DFT results

Ni₇Cu₂O₁₂ (C2/m) by r2SCAN+U → density 5.76 g/cm³, energy above competing phases 41 meV/atom
dicalcium cuprate (Ca₂CuO₃) (Immm) by r²SCAN → density 4.28 g/cm³, energy above competing phases -7 meV/atom, cohesive energy 5.18 eV/atom [expt.: density 4.21 g/cm³ (single crystal, X-ray density)]
AlTi₃P₄ (P3m1) by r2SCAN+rVV10 → density 3.67 g/cm³, energy above competing phases 197 meV/atom, cohesive energy 5.07 eV/atom, states at Fermi level 0.55 per eV per atom
AuSb₄P₅ (P1̄) by r2SCAN+rVV10 → density 5.77 g/cm³, energy above competing phases 72 meV/atom, cohesive energy 3.24 eV/atom, states at Fermi level 0.20 per eV per atom
HfNb2O7 (Pnna) by r2SCAN+rVV10 → density 6.51 g/cm³, energy above competing phases 36 meV/atom, cohesive energy 7.19 eV/atom
Fe₈Nb₃Hf (P3m1) by r²SCAN → density 8.98 g/cm³, energy above competing phases 9 meV/atom, cohesive energy 5.32 eV/atom, states at Fermi level 0.80 per eV per atom
V₂TiS₇ (Pmmn) by r2SCAN+rVV10 → density 3.39 g/cm³, energy above competing phases 36 meV/atom, cohesive energy 4.70 eV/atom, states at Fermi level 0.26 per eV per atom
Al₃Fe₄Ge (I4/mmm) by r²SCAN → density 6.21 g/cm³, energy above competing phases 97 meV/atom, cohesive energy 4.27 eV/atom, states at Fermi level 0.51 per eV per atom
Cr₂ThGeC (Cmcm) by GGA-PBEsol → density 9.30 g/cm³, energy above competing phases 93 meV/atom, states at Fermi level 0.50 per eV per atom
AlScNiS₄ (Imma) by r2SCAN+rVV10 → density 3.29 g/cm³, energy above competing phases 35 meV/atom, cohesive energy 4.95 eV/atom
ScYO₂ (R3̄m) by r²SCAN → density 5.52 g/cm³, energy above competing phases 160 meV/atom, cohesive energy 6.52 eV/atom, states at Fermi level 0.23 per eV per atom
Co2IrSb (I-4m2) by r²SCAN → density 13.05 g/cm³, energy above competing phases 296 meV/atom, cohesive energy 4.65 eV/atom, states at Fermi level 0.56 per eV per atom
HfGdLiO₄ (Pnma) by r²SCAN → density 7.45 g/cm³, energy above competing phases 3 meV/atom, cohesive energy 6.78 eV/atom
Fe₂BaS₄ (I422) by r²SCAN → density 3.61 g/cm³, energy above competing phases -51 meV/atom, cohesive energy 4.49 eV/atom
Rh₂Nb₃As₂ (P3̄) by r2SCAN+rVV10 → density 9.27 g/cm³, energy above competing phases 140 meV/atom, cohesive energy 6.01 eV/atom, states at Fermi level 0.43 per eV per atom
CuAg₂SbO₄ (P4₁22) by r2SCAN+rVV10 → density 7.35 g/cm³, energy above competing phases 125 meV/atom, cohesive energy 3.90 eV/atom, states at Fermi level 0.08 per eV per atom
K3SrF5 (P4/nmm) by r²SCAN → density 3.03 g/cm³, energy above competing phases 31 meV/atom, cohesive energy 4.31 eV/atom
Co₂Ta₅C₅ (I4/mmm) by r²SCAN → density 13.33 g/cm³, cohesive energy 7.81 eV/atom, states at Fermi level 0.307 per eV per atom
Sb₂TeS₂O₁₄ (C2/m) by r2SCAN+rVV10 → density 4.23 g/cm³, energy above competing phases -13 meV/atom, cohesive energy 4.13 eV/atom
HoGaBr6 (P-1) by r2SCAN+rVV10 → density 4.62 g/cm³, energy above competing phases 18 meV/atom
V₄Ti₃Zn₉N₁₆ (P4̄) by r²SCAN → density 5.19 g/cm³, energy above competing phases 50 meV/atom, cohesive energy 4.61 eV/atom, states at Fermi level 0.25 per eV per atom
TiV2O6 (Pnnm) by r2SCAN+U → density 4.51 g/cm³, energy above competing phases 12 meV/atom
ScMgN (P3m1) by r²SCAN → density 2.74 g/cm³, energy above competing phases 331 meV/atom, cohesive energy 4.63 eV/atom, states at Fermi level 0.20 per eV per atom
NiTi3N4 (P21/m) by r²SCAN → density 5.16 g/cm³, energy above competing phases 93 meV/atom, cohesive energy 6.13 eV/atom, states at Fermi level 0.31 per eV per atom